DFT results

LaAlS3 (R-3c) / WC (remark: doubtful: the cell is unstable against strain in DFT) / modulus of rigidity (Hill average): 25.99 GPa / Hill Young's modulus E_H: 70.96 GPa / c11: 139.2 GPa / c12: 81.10 GPa / c13: 57.29 GPa / c33: 125.0 GPa
Fe2YLaCGe2 (Cm) / PET-OMat-S (machine-learned potential) / modulus of rigidity (Hill average): 55.12 GPa / Hill Young's modulus E_H: 139.0 GPa / Poisson's ratio ν_H in the Hill approximation: 0.261 / v_L (polycrystal): 4.996 km/s / transverse wave speed c_T in a polycrystalline solid: 2.843 km/s / θ_D^el: 363.9 K
CrFePd5Pt (Amm2) / MACE-MPA-0 (machine-learned potential) / modulus of rigidity (Hill average): 79.38 GPa / Hill Young's modulus E_H: 206.9 GPa / ω_max(Γ) of the simulation cell: 206.9 cm-1 / excess enthalpy over a mechanical mixture of P4/mmm CrFePt6 and P4/mmm CrFePd6: -9.038 meV/atom / Poisson's ratio ν_H in the Hill approximation: 0.303 / v_L (polycrystal): 4.929 km/s
VPt4 (I4/m) / PET-OMAD-S (machine-learned potential) / modulus of rigidity (Hill average): 99.27 GPa / Hill Young's modulus E_H: 265.9 GPa / c11: 394.5 GPa / c12: 196.2 GPa / c13: 232.6 GPa / c33: 371.5 GPa
Ti5S4 (I4/m) / PET-OMat-S (machine-learned potential) / modulus of rigidity (Hill average): 53.62 GPa / Hill Young's modulus E_H: 136.0 GPa / c11: 149.1 GPa / c12: 92.18 GPa / c13: 50.05 GPa / c33: 199.2 GPa
Ag3Ni5 (Fmmm) / MACE-MPA-0 (machine-learned potential) / modulus of rigidity (Hill average): 51.35 GPa / Hill Young's modulus E_H: 136.2 GPa / ω_max(Γ) of the simulation cell: 231.4 cm-1 / Poisson's ratio ν_H in the Hill approximation: 0.326 / v_L (polycrystal): 4.589 km/s / transverse wave speed c_T in a polycrystalline solid: 2.330 km/s
Rb2H2Te (C2/c) / PET-OMAD-S (machine-learned potential) / modulus of rigidity (Hill average): 5.91 GPa / Hill Young's modulus E_H: 15.29 GPa / Poisson's ratio ν_H in the Hill approximation: 0.292 / v_L (polycrystal): 2.444 km/s / transverse wave speed c_T in a polycrystalline solid: 1.323 km/s / θ_D^el: 142.2 K
LiB6C (Amm2) / PBEsol / modulus of rigidity (Hill average): 184.7 GPa / Hill Young's modulus E_H: 424.5 GPa / Poisson's ratio ν_H in the Hill approximation: 0.149 / v_L (polycrystal): 13.80 km/s / transverse wave speed c_T in a polycrystalline solid: 8.860 km/s / θ_D^el: 1487 K